DFT results

Q: What does WC give for MgGeAs₂ (I4̄2d, No. 122) (at 0.5 GPa)?
A: The mean electron mass is 0.06 electron masses.

Q: What does r2SCAN+rVV10 give for ordered SnW₀.₅Mo₀.₅S₄ (P3m1, No. 156)?
A: The lattice constant a is 3.375 Å, the lattice constant c is 24.62 Å, the density is 5.290 g/cm³ and the mean distance to the nearest neighbour is 2.499 Å.

Task: estimate the r2SCAN result for AlGaNi₂CoFeHf₂ (Pmm2, No. 25) (constrained to the Ti₂FeCoNi₂GaAl lattice).
Answer: density of states within about 0.2 eV of the Fermi level 0.336 states/eV per atom and largest spin moment on one atom 1.241 μB

Q: What does r2SCAN+D3(BJ)-ATM give for Ti₃Mg₂O₈ (C2/m, No. 12)?
A: The computed band gap is 2.9 eV.